## near-interface Si dangling bond with three Si back-bonds at HfSiO4/Si(001), 0.6 Å into the Si from interface 1, the upper (001) face of Si against HfSiO4, total charge +1, reaction: Si-H + H on an anion → bare Si + H2
r2SCAN + transition-state theory with a kT/h prefactor results
remark: one path at one site in one model; the H2 is bound to the site; the reactants have a lower arrangement; the same calculation in HSE06 missed its lab check
log10 of the zero-point-corrected forward rate per second (at 125 °C): 7.7
log10 of the zero-point-corrected forward rate per second (at 400 °C): 10.0

## R3m InGaZnO4 with 11.1% of the Zn atoms replaced by Ta (1.4×10²¹ cm⁻³), host crystal with unmixed Ga and Zn layers at its undoped r2SCAN lattice constants, regularly spaced neutral dopants on sites with mirror symmetry only, without spin-orbit effects
TASK on r2SCAN geometries results
remark: not checked against measurements; another form is close in energy, and other methods may prefer it
mean energy of the minority-spin Ta d level in the conduction band (above the valence band edge): 5.88 eV
bottom of the minority-spin Ta d level in the conduction band (above the valence band edge): 5.57 eV
top of the minority-spin Ta d level in the conduction band (above the valence band edge): 6.22 eV
filling of the minority-spin Ta d level in the conduction band: 0.0 %
share on Ta of the minority-spin Ta d level in the conduction band: 48 %